compound	symmetry	method	remark	net moment [μB/atom]
Co2Am	No. 141	r²SCAN	-	1.37
Sn2SiO4	No. 2	r²SCAN+rVV10	-	0.00
MoMnNaO5	No. 8	r²SCAN+U	the magnetic order is undecided	0.50
ZrInCuTe4	No. 6	r²SCAN+rVV10	-	0.00
SnPdCoSc	No. 129	PBEsol	-	0.00
GeO2	No. 62	HSE06	-	0.00
Cu2ZnO2	Pca21	r²SCAN	-	0.00
Nb2MgSi	No. 42	r²SCAN	-	0.00
Sr2Ag2O3	Fdd2	r²SCAN	-	0.00
Sc3GdO6	No. 7	r²SCAN	-	0.00
NbOF	No. 2	HSE06	-	0.00
P4O4Te2	I-4	r²SCAN+rVV10	-	0.00
Nb2Rh2B3	Pnma	r²SCAN	-	0.00
MoHfO5	No. 62	HSE06+D3	-	0.00
BiSbS	No. 12	r²SCAN	-	0.00
Lu2HgSiO6	C2/c	r²SCAN+rVV10	-	0.00
Ti2As	No. 194	r²SCAN+rVV10	-	0.00
Be4HgSe5	No. 5	r²SCAN+rVV10	-	0.00
Be17Cr2	No. 166	r²SCAN	-	0.26
ZnBeSe2	I-42d	r²SCAN+rVV10	-	0.00
GeReO4	Cmmm	r²SCAN	-	0.00
Cr5Mg2C3	No. 11	r²SCAN	-	0.00
Co13Pd4B2	Cmmm	r²SCAN	-	1.37
Y2Ti3N6	C2/m	r²SCAN	-	0.00